Computed values

TiTaMnNi (space group F-43m) by PET-MAD-S 1.6 (machine-learned potential) → minimum optical phonon frequency ω$_{min}$ at the Γ point (imaginary modes negative) 109.4 cm^-1